Simulation summary

formula, space group, system, functional, remark, result
AlRu, Pm3̄m, Sn substituting for Al, PBEsol, not checked against measurements, "defect formation energy relative to the lowest-energy Sn site at the Ru-rich limit where a native defect becomes spontaneous 0.00 eV; defect formation energy relative to the lowest-energy Sn site at the Al-rich limit where a native defect becomes spontaneous 0.22 eV; formation energy relative to the most stable Sn site, at the midpoint of the chemical potential range 0.00 eV"
Al₂Cu, I4/mcm, Sn substituting for Al, r2SCAN, not checked against measurements, "defect formation energy relative to the lowest-energy Sn site at the Cu-rich limit where a native defect becomes spontaneous 0.00 eV; defect formation energy relative to the lowest-energy Sn site at the Al-rich limit where a native defect becomes spontaneous 0.00 eV; formation energy relative to the most stable Sn site, at the midpoint of the chemical potential range 0.00 eV"
NiAl, Pm-3m, Sn on Al's site, RPBE, not checked against measurements, "defect formation energy relative to the lowest-energy Sn site at the Ni-rich limit where a native defect becomes spontaneous 0.00 eV; defect formation energy relative to the lowest-energy Sn site at the Al-rich limit where a native defect becomes spontaneous 0.00 eV; formation energy relative to the most stable Sn site, at the midpoint of the chemical potential range 0.00 eV"